crystal & symmetry & functional & result \\
\hline
Sn$_2$TlCsF$_6$ & Amm2 & r2SCAN+rVV10 & density-of-states mass of conduction electrons 0.91 m0; conduction band effective density of states N$_c$ at 300 K 2.2e+19 cm⁻³; energy difference between the first and second conduction bands 0.68 eV; hole mass 1.4 m0; hole DOS effective mass 2.0 m0; N$_V$ (300 K) 7e+19 cm⁻³ \\
glaserite-type K3Na(SeO4)2 & P-3m1 & DFT-r2SCAN & density-of-states mass of conduction electrons 0.57 m0; conduction band effective density of states N$_c$ at 300 K 1.1e+19 cm⁻³; energy difference between the first and second conduction bands 1.14 eV; hole mass 7.7 m0; hole DOS effective mass 21 m0; N$_V$ (300 K) 2.4e+21 cm⁻³ \\
HfSc$_2$Li$_2$S$_6$ & C2/m & DFT-r2SCAN & density-of-states mass of conduction electrons 1.6 m0; conduction band effective density of states N$_c$ at 300 K 5.1e+19 cm⁻³; energy difference between the first and second conduction bands 0.35 eV; hole mass 0.71 m0; hole DOS effective mass 1.7 m0; N$_V$ (300 K) 5.3e+19 cm⁻³ \\
TlAc(SeO4)2 & C2/m & DFT-r2SCAN & density-of-states mass of conduction electrons 0.66 m0; conduction band effective density of states N$_c$ at 300 K 1.3e+19 cm⁻³; energy difference between the first and second conduction bands 1.04 eV; hole mass 4.9 m0; hole DOS effective mass 9.1 m0; N$_V$ (300 K) 6.9e+20 cm⁻³ \\
C$_{10}$H$_{16}$O$_2$ & Cc & r2SCAN+rVV10 & density-of-states mass of conduction electrons 12 m0; conduction band effective density of states N$_c$ at 300 K 9.9e+20 cm⁻³; energy difference between the first and second conduction bands 0.00 eV; hole mass 13 m0; hole DOS effective mass 11 m0; N$_V$ (300 K) 9.3e+20 cm⁻³ \\
Tl3Pm2ErTe6 & C2/m & r2SCAN+rVV10 & density-of-states mass of conduction electrons 2.6 m0; conduction band effective density of states N$_c$ at 300 K 1.1e+20 cm⁻³; energy difference between the first and second conduction bands 0.16 eV; hole mass 0.22 m0; hole DOS effective mass 0.22 m0; N$_V$ (300 K) 2.5e+18 cm⁻³ \\
TlNiCo3O8 & C2/m & r2SCAN+U & density-of-states mass of conduction electrons 1.8 m0; conduction band effective density of states N$_c$ at 300 K 6.2e+19 cm⁻³; separation between the lowest conduction band and the next one of the same spin 1.14 eV; hole mass 3.0 m0; hole DOS effective mass 3.9 m0; N$_V$ (300 K) 1.9e+20 cm⁻³ \\
CaH$_2$Cl$_6$ & C2/c & r2SCAN+rVV10 & density-of-states mass of conduction electrons 16 m0; conduction band effective density of states N$_c$ at 300 K 1.6e+21 cm⁻³; energy difference between the first and second conduction bands 0.00 eV; hole DOS effective mass 32 m0; N$_V$ (300 K) 4.6e+21 cm⁻³; energy separation between the two highest valence bands 0.00 eV \\